{"compound": "Ga2Al3PAs4", "space_group": "Imm2", "system": "(100)-oriented surface, 8.0 Å film", "method": "mBEEF", "remark": "doubtful: it includes the strain energy of another functional's geometry", "γ_surf [J/m2]": 0.8}
{"compound": "IrCuAl2", "space_group": "Cmme", "system": "tin dopant on an aluminum site (12-fold site), 1 in 24", "method": "DFT-HSE06", "mean density of states in a window of roughly ±0.4 eV centred on E_F [states/eV per atom]": 0.110}
{"compound": "lead cyanamide (PbCN2)", "space_group": "Pnma", "system": "two-dimensional crystal, 2 layers", "method": "DFT-HSE06", "electron affinity χ [eV]": 2.2}
{"compound": "KZn4P3", "space_group": "R-3m", "system": "(11-20)-oriented surface, 8.0 Å film", "method": "DFT-r2SCAN", "electron affinity χ [eV]": 2.9}
{"compound": "HfZr2Zn3", "space_group": "P4/mmm", "method": "DFT-PBEsol", "mean density of states in a window of roughly ±0.2 eV centred on E_F [states/eV per atom]": 0.243, "Voigt–Reuss–Hill shear modulus [GPa]": 52.30, "polycrystalline Young's modulus (Hill) [GPa]": 137.2, "elastic stiffness c11 [GPa]": 157.3, "elastic stiffness c12 [GPa]": 103.0, "elastic stiffness c13 [GPa]": 104.2}
{"compound": "La2Ir4RhGe3", "space_group": "C222", "system": "Ag substituting for Ir (site 1 of 3), 1 in 12", "method": "DFT-HSE06", "remark": "doubtful: it includes the strain energy of another functional's geometry", "ΔE_sub [eV]": 2.0}
{"compound": "HfAsP", "space_group": "P4/nmm", "system": "(100)-oriented surface, 7.2 Å film", "method": "DFT-r2SCAN", "remark": "doubtful", "mean density of states in a window of roughly ±0.2 eV centred on E_F [states/eV per atom]": 0.490}
{"compound": "NbCr7", "space_group": "C2/m", "method": "DFT-HSE06", "calculated energy gap [eV]": 0.0}
{"compound": "Y2Mn2ReNiSi4", "space_group": "I-4", "method": "DFT-HSE06", "mean density of states in a window of roughly ±0.4 eV centred on E_F [states/eV per atom]": 0.304, "spin polarization near the Fermi level [%]": -6.70, "largest on-site spin moment [Bohr magnetons]": 4.077, "ΔH_mix relative to Y2Mn3NiSi4 (P-4m2) and Y2Re3NiSi4 (P-4m2) [meV/atom]": -22.59}
{"compound": "K2TiBr4I2", "space_group": "C2/m", "system": "(001) surface, 12.5 Å film", "method": "TPSS", "calculated energy gap [eV]": 1.4}
{"compound": "PdAu4Ag4", "space_group": "I4/mmm", "system": "(001)-oriented surface, 6.0 Å film", "method": "DFT-HSE06", "remark": "doubtful: it includes the strain energy of another functional's geometry", "γ_surf [J/m2]": 1.0}
{"compound": "MgHf5Ir6", "space_group": "Immm", "system": "(001) surface, 13.0 Å film", "method": "DFT-PBEsol", "remark": "doubtful", "mean density of states in a window of roughly ±0.2 eV centred on E_F [states/eV per atom]": 0.689}